## Mo3WSi8 (Immm)
DFT (PBEsol) results
near-Fermi-level density of states (DOS, window half-width ≈ 0.4 eV): 0.119 states/eV per atom
VRH shear modulus G: 191.8 GPa
Hill-averaged Young's modulus: 447.2 GPa

## H4MnO2Cl2 (C2/m), Cr_Mn, 1-in-4 replacement
DFT (PBEsol) results
remark: not the ground state
a: 7.566 Å
lattice parameter b: 8.429 Å
lattice constant c: 3.707 Å
mean distance between the dopant and its 2 nearest neighbours: 2.004 Å
change in average atomic volume: -0.401 %